DFT results

Within PET-OMAD-S (machine-learned potential), Ru3Ga2B2 in Cmmm (+3.6% uniaxial strain along [001]) is found to have a ΔE vs. the undeformed cell of 8.520 meV atom⁻¹ and a uniaxial stress (tension positive) of 5.136 GPa.
Within DFT (r2SCAN), In7Pb5 in Pmm2 (+2.25% (001) biaxial strain) (remark: doubtful) is found to have a ΔE vs. the undeformed cell of 3.283 meV atom⁻¹.
Nb8Au in I4/mmm (-1% biaxial strain in the (001) plane) was studied in PET-OMAD-S (machine-learned potential), where its ΔE vs. the undeformed cell equals 2.029 meV atom⁻¹ and its mean in-plane stress (negative in compression) equals -1.884 GPa.
Within DFT (PBEsol), CsKAu2Cl8 in C2 (shear strain of +3% between the [010] and [001] directions) is found to have a ΔE vs. the undeformed cell of 0.537 meV atom⁻¹ and a shear stress component of 0.196 GPa.
Ni3Ga in I4/mmm (+0.75% axial strain in the [110] direction) was studied in PET-MAD-S 1.6 (machine-learned potential), where its ΔE vs. the undeformed cell equals 0.314 meV atom⁻¹ and its uniaxial stress (tension positive) equals 1.273 GPa.
RuGaCl6 in R-3 (+3% biaxial strain in (0001), no Poisson relaxation) was studied in CHGNet 0.3.0 (machine-learned potential), where its ΔE vs. the undeformed cell equals 2.980 meV atom⁻¹ and its mean in-plane stress (negative in compression) equals 0.691 GPa.
Ca4Mg4Si3Ge in I4mm (+1% (001) biaxial strain) was studied in SOGGA11, where its ΔE vs. the undeformed cell equals 1.034 meV atom⁻¹ and its mean in-plane stress (negative in compression) equals 0.750 GPa.
SnSc6Te10 in R-3m (+1.5% biaxial strain in the (0001) plane) was studied in r2SCAN+D3(BJ), where its ΔE vs. the undeformed cell equals 3.583 meV atom⁻¹ and its mean in-plane stress (negative in compression) equals 1.243 GPa.
Al4CO4 in Cmc21 (-1% biaxial strain in the (001) plane) was studied in DFT (r2SCAN), where its ΔE vs. the undeformed cell equals 2.093 meV atom⁻¹ and its mean in-plane stress (negative in compression) equals -2.664 GPa.
V2MoSn in Ama2 (+0.75% biaxial strain in the (010) plane) was studied in DFT (r2SCAN), where its ΔE vs. the undeformed cell equals 1.518 meV atom⁻¹ and its mean in-plane stress (negative in compression) equals 2.194 GPa.
Within MS0, Mg2SnSe4 in Fd-3m (+1.6% (001) biaxial strain) is found to have a ΔE vs. the undeformed cell of 2.731 meV atom⁻¹ and a mean in-plane stress (negative in compression) of 1.110 GPa.
Lu3AlO6 in Cmc21 (+3.6% biaxial strain in the (100) plane) was studied in PET-OMAD-S (machine-learned potential), where its ΔE vs. the undeformed cell equals 18.67 meV atom⁻¹ and its mean in-plane stress (negative in compression) equals 6.477 GPa.
Within SCAN, ZrMnGe in I4/mmm (+0.75% axial strain in the [001] direction) (remark: doubtful) is found to have a ΔE vs. the undeformed cell of 0.645 meV atom⁻¹ and a uniaxial stress (tension positive) of 1.548 GPa.
iridium tetrafluoride in Fdd2 (+0.5% (100) biaxial strain) was studied in MACE-MPA-0 (machine-learned potential) (remark: doubtful: it relaxed to a cell whose proportions differ from the given one's by over 8%), where its ΔE vs. the undeformed cell equals 0.076 meV atom⁻¹ and its mean in-plane stress (negative in compression) equals 0.172 GPa.
Within DFT (r2SCAN), MgHg7S4Se4 in P3m1 (-1.2% (11-20) biaxial strain) is found to have a ΔE vs. the undeformed cell of 1.631 meV atom⁻¹ and a mean in-plane stress (negative in compression) of -0.775 GPa.
strontium orthogermanate in Fddd (+0.8% axial strain in the [100] direction) was studied in DFT (PBEsol), where its ΔE vs. the undeformed cell equals 0.312 meV atom⁻¹ and its uniaxial stress (tension positive) equals 0.932 GPa.
Y2SnC in P6_3/mmc (-1.2% axial strain in the [11-20] direction) was studied in PET-OMat-S (machine-learned potential), where its ΔE vs. the undeformed cell equals 1.415 meV atom⁻¹ and its uniaxial stress (tension positive) equals -1.637 GPa.
Within DFT (PBEsol), LiCuZnHfS4 in P222 (-2% axial strain in the [010] direction) is found to have a ΔE vs. the undeformed cell of 0.834 meV atom⁻¹ and a uniaxial stress (tension positive) of -0.622 GPa.
Pd7Cd in Fm-3m (+1.2% biaxial strain in the (110) plane) was studied in PET-OMat-S (machine-learned potential), where its ΔE vs. the undeformed cell equals 2.875 meV atom⁻¹ and its mean in-plane stress (negative in compression) equals 2.401 GPa.
Fe2PdNi5 in Pbam (+1% biaxial strain in (001), no Poisson relaxation) was studied in EAM (force field), where its ΔE vs. the undeformed cell equals 2.217 meV atom⁻¹ and its mean in-plane stress (negative in compression) equals 2.937 GPa.
Within GFN1-xTB (tight binding), Pd6Se in R-3m (+1% axial strain in the [1-100] direction) is found to have a ΔE vs. the undeformed cell of 0.156 meV atom⁻¹ and a uniaxial stress (tension positive) of 0.181 GPa.
Within PET-OMAD-S (machine-learned potential), MgZr4N5 in Immm (+3% biaxial strain in the (001) plane) is found to have a ΔE vs. the undeformed cell of 29.37 meV atom⁻¹ and a mean in-plane stress (negative in compression) of 12.98 GPa.
Within MACE-MPA-0 (machine-learned potential), ordered In2Se0.5S0.5 in Amm2 (+1.5% biaxial strain in (001), no Poisson relaxation) is found to have a ΔE vs. the undeformed cell of 1.782 meV atom⁻¹ and a mean in-plane stress (negative in compression) of 0.669 GPa.
Within DFT (PBEsol), Co2WSi3 in P-4m2 (-0.8% (001) biaxial strain) is found to have a ΔE vs. the undeformed cell of 2.104 meV atom⁻¹ and a mean in-plane stress (negative in compression) of -3.119 GPa.
Within GFN1-xTB (tight binding), wurtzite gallium(III) arsenide in P6_3mc (shear strain of +5.4% between the [0001] and [1-100] directions) is found to have a ΔE vs. the undeformed cell of 5.275 meV atom⁻¹ and a shear stress component of 1.319 GPa.
Sc2Ga4AlInO12 in C2 (+2% axial strain in the [100] direction) was studied in DFT (r2SCAN), where its ΔE vs. the undeformed cell equals 2.329 meV atom⁻¹ and its uniaxial stress (tension positive) equals 3.434 GPa.
In6PAs5 in C222 (+3% biaxial strain in (100), no Poisson relaxation) was studied in GFN1-xTB (tight binding), where its ΔE vs. the undeformed cell equals 16.85 meV atom⁻¹ and its mean in-plane stress (negative in compression) equals 3.014 GPa.
Within SevenNet-l3i5 (machine-learned potential), Ba4Zn2PNAs2 in Pm (-1.5% (001) biaxial strain) is found to have a ΔE vs. the undeformed cell of 2.045 meV atom⁻¹ and a mean in-plane stress (negative in compression) of -0.732 GPa.
Ba2ScBiN6 in P4/mmm (+0.8% uniaxial strain along [110]) was studied in CHGNet 0.3.0 (machine-learned potential), where its ΔE vs. the undeformed cell equals 0.227 meV atom⁻¹ and its uniaxial stress (tension positive) equals 0.558 GPa.
InAl4As4Sb in R3m (-0.5% (0001) biaxial strain) was studied in MACE-MPA-0 (machine-learned potential), where its ΔE vs. the undeformed cell equals 0.512 meV atom⁻¹ and its mean in-plane stress (negative in compression) equals -0.644 GPa.
Within MACE-MPA-0 (machine-learned potential), VFe8 in I4/mmm (+0.75% (001) biaxial strain) is found to have a ΔE vs. the undeformed cell of 1.103 meV atom⁻¹ and a mean in-plane stress (negative in compression) of 1.966 GPa.
RhNiPt2Al4 in Imm2 (-2.4% axial strain in the [010] direction) was studied in DFT (r2SCAN) (remark: doubtful: the k-mesh, or the interpolation on it, may be too coarse), where its ΔE vs. the undeformed cell equals 0.193 meV atom⁻¹ and its uniaxial stress (tension positive) equals -0.299 GPa.